Si–N bond-breaking reaction between HF2⁻ and a cluster mimicking silicon nitride (Si(OH)3-NHSi(NH2)3) under aqueous conditions, plus 3 explicit H2O, etchant conc. 1 M, proceeding associatively; ωB97M-V/SMD//B3LYP-D4 (remark: this method missed its lab check); ΔG(separated reactants → reactant complex) at 25 °C: -4.6 kJ/mol; ΔG‡(TS1) vs. separated reactants (Si–F formation, 25 °C): 53.0 kJ/mol; free energy of the adduct intermediate relative to the isolated reactants at 25 °C: -6.1 kJ/mol; ΔGPC relative to isolated reactants (T = 25 °C): -29.1 kJ/mol
trimethyl indium adsorbed on the bare (100) facet of TaC, intact molecule, surface coverage 0.78 nm^-2; vdW-DF2 (remark: the same calculation in r2SCAN+rVV10 missed its lab check); ΔE_ads (negative means binding): -0.71 eV
aqueous acid attack by H3O⁺ on cluster-modeled SiO2 (Si(OSiH3)(OH)2-OSiH3) with hydrolytic Si-O bond rupture, etchant at 1 mol/L, no additional explicit waters, associative path; PBE0-D3(BJ)/SMD//B3LYP-D4 (remark: this method missed its lab check; with so few waters the barrier may be far off); maximum Gibbs energy rise from the reactants or any minimum to a later transition state at 25 °C: 84.9 kJ/mol; log10 of the reaction rate per bond in 1/s from the Eyring equation at 25 °C with 1 M etchant: -2.1
elementary step CHOH* → COH* + H* on the Al/Cu-terminated η2-CuAl(001) surface, with cell axes ordered b < c < a; r2SCAN+rVV10//rev-vdW-DF2 (remark: the same calculation in rev-vdW-DF2 missed its lab check); activation energy from the adsorbed reactant: 1.70 eV
gaseous Ga(OH)2, name: dihydroxogallium; binary-encounter-Bethe (BEB) theory on G0W0 levels//ωB97X-D3(BJ) (remark: not checked against measurements); total electron-impact ionization cross section Q_ion(70 eV): 7.19 Å²; total electron-impact ionization cross section Q_ion(100 eV): 7.30 Å²; total electron-impact ionization cross section Q_ion(200 eV): 6.33 Å²; total electron-impact ionization cross section Q_ion(500 eV): 4.12 Å²; total electron-impact ionization cross section Q_ion(1000 eV): 2.64 Å²
titanium monosilicide (TiSi) in Pnma, no. 62, free-standing [010] NW (diameter 1.36 nm), 36 atoms per unit cell, composition Ti18Si18; r2SCAN meta-GGA; N_broken/N_bulk for bonds no longer than 3.08 Å in the ideal cut: 18 %; undercoordinated atom fraction (as cut, before relaxation): 58 %
OH-terminated α-cristobalite SiO2(101) with 4.9 OH nm⁻² as single silanols, reaction O-SiH2(NHtBu)* + HCOOH → O-SiH2(O2CH)* + tBuNH2 (co-reactant's ligand exchange; following O-H* + SiH2(NHtBu)2 → O-SiH2(NHtBu)* + tBuNH2; the grafted Si is bonded to one O of the surface), computational cell spanning 1.63 nm^2; r2SCAN+rVV10; μ_after − μ_before for the surface in this step (per cell, outward component, without any gaseous product): 0.05 e Å
SiOCH(CH3)2 on the Si/Ti-terminated (0001) surface of Ti5Si3; optB88-vdW//rev-vdW-DF2 (remark: the same calculation in rev-vdW-DF2 missed its lab check; the program warned about an electronic state); formation energy referenced to gas-phase CH4, H2O, SiH4 and H2: 0.11 eV
amorphous In-Ga-Zn oxide (In:Ga:Zn = 2:1:3), Ga atom (bonded to 5 O; 2.51 Å from the defect) at interstitial H (charge +1; as a hydroxyl; nearest metals Ga at 2.5 Å, In at 2.5 Å, Ga at 2.8 Å, Zn at 2.9 Å and In at 2.9 Å); r2SCAN meta-GGA (remark: such values missed their lab check; a learned potential made the glass); C_Q(⁷¹Ga): -7.7 MHz; quadrupolar asymmetry parameter ηQ: 0.76
layered hexagonal Zn0.67Mg0.33O with its layers held flat and Se on 4.17% of the anion sites, fully relaxed, single Zn32Mg16O46Se2 SQS; HSE06 on r2SCAN+rVV10 geometries (remark: not checked against measurements); relative energy (wurtzite phase = 0): 98.8 meV per formula unit
bare Ag(111) surface, ordered monolayer of the carboxylic acid C12H24O2 (R-COOH → RCOO* + ½ H2, R = undecyl); optB88-vdW on rev-vdW-DF2 geometries (remark: not checked against measurements; a small difference, which magnifies errors); incremental reaction energy per added molecule (3.97 → 4.63 nm⁻², negative if exothermic): -1.5 eV; incremental reaction energy per added molecule (4.63 → 5.56 nm⁻², negative if exothermic): -2.1 eV
4H-SiC in P63mc, B on C's site next to a vacancy of C, on the quasi-cubic site of C and the quasi-cubic site of C, net spin 0 μB at charge +1 and 1 μB at charge 0; HSE06 hybrid DFT (remark: such values missed their lab check); luminescence band width at 0 K for capture of an electron by the defect with charge +1: 0.34 eV; emission FWHM at 0 K for hole capture in charge state 0: 0.42 eV
Mo(C6H6)(CO)3* + O* → Mo(C6H6)(CO)2* + CO2* over Mo(110) at an O precoverage of 9.1 per nm², periodic surface cell of 1.75 square nanometres; RPBE//rev-vdW-DF2 (remark: the barrier may be far too high, as the path may not begin at the reactant's lowest pose; the clean surface's cell may differ in width; the clean surface's value is doubtful); change in transition-state energy from the clean surface, with both energies relative to the gas: 4.02 eV
CH3NCHC(CH2)OH on the Ni/Si-terminated NiSi(010) surface (b < a < c setting); RPBE//rev-vdW-DF2 (remark: the same calculation in rev-vdW-DF2 missed its lab check on binding energies); harmonic-oscillator adsorption free energy at 10 Pa, 200 °C: 0.25 eV; harmonic-oscillator adsorption free energy at 10 Pa, 300 °C: 0.55 eV; harmonic-oscillator adsorption free energy at 10 Pa, 400 °C: 0.86 eV
amorphous-phase WO3, reaction W-O + H2O → W-OH + H-O of one molecule with one W-O bond, for one representative 1.83 Å W–O bond, attacked W coordinated by 6 O, leaving O by 2 W, W–O–W angle 112°; rev-vdW-DF2 on r2SCAN+rVV10 geometries (remark: not checked against measurements; a learned potential made the glass; other bonds change too; its cells are open ones, with large voids; the search is unsure in glasses with a metal); E(pre-reaction complex) − E(empty glass) − E(free molecule): -1.17 eV
vacuum-separated HfO2 (-111) slab containing 6 cation layers and constructed from the monoclinic structure (space group P21/c), bare, defects per 44 Å²: 1 Mg on Hf and 1 V_O, dopant position: cation layer 2 (surface = 1); r2SCAN on r2SCAN+rVV10 geometries (remark: the same calculation in r2SCAN+rVV10 missed its lab check; includes a move of the O vacancy to the surface); E_seg relative to the middle of the film (negative means favorable): -0.673 eV per Mg